Computed values

| formula | symmetry | system | method | remark | result |
|---|---|---|---|---|---|
| GeS<sub>2</sub> in the amorphous state | - | one H2O molecule, at one cell's bottleneck, centred 1.6 Å from the nearest atom of the undisturbed glass, closest contact H to S 2.27 Å | r2SCAN+rVV10 | not checked against measurements; a learned potential made the glass; a lower path may be missing | permeation energy barrier ΔE<sub>perm</sub> (top of the easiest pathway through the glass, with the free gas as zero) 0.02 eV; E<sub>TS</sub> − E<sub>min</sub> for diffusion (TS: highest point of the easiest path through the glass, min: lowest-energy site) 0.88 eV; ΔZPE (permeation barrier) 0.06 eV |
| amorphous Ga-Zn-O with Ga:Zn = 2:1 | - | Ga atom (bonded to 5 O; 2.73 Å from the defect) at interstitial H (charge -1; as a hydroxyl; nearest metals Zn at 2.2 Å, Zn at 2.5 Å, Ga at 2.5 Å, Ga at 2.7 Å and Ga at 2.7 Å) | r²SCAN | not checked against measurements; a learned potential made the glass; the structure isn't a minimum in HSE06; metals trap two of the electrons; includes a lasting rearrangement of the glass; without the cell's charged background, about 0.2 eV higher per unit of positive charge; with the core hole its sign may differ | Ga 1s binding energy shift in the initial-state approximation, relative to the Ga mean in the pristine film -0.22 eV; Ga 1s binding energy shift without final-state effects, relative to the same atom in the absence of the defect -0.14 eV |
| Ti<sub>2</sub>AlN | P6<sub>3</sub>/mmc | interstitial F, most stable site, F next to 3 Al and 2 Ti | r²SCAN | - | F LVM energy (lowest of 3 modes, fixed host) 28 meV; intermediate ħω of the three localized F modes in a rigid host lattice 28 meV; highest F vibrational frequency ħω in the rigid-lattice approximation 37 meV |
| Ta(CH<sub>3</sub>)<sub>3</sub>Cl–Cl bond-breaking step Ta(CH<sub>3</sub>)<sub>3</sub>Cl<sub>2</sub>* → Ta(CH<sub>3</sub>)<sub>3</sub>Cl* + Cl* on Si-terminated TaSi<sub>2</sub>(10-12) with 3.9 N(CH<sub>3</sub>)<sub>2</sub> nm⁻² preadsorbed | - | 1.53 nm² cell | rev-vdW-DF2 | this method missed its lab check on clean surfaces' barriers; it binds differently on the clean surface | change in transition-state energy from the clean surface, with both energies relative to the gas 1.89 eV |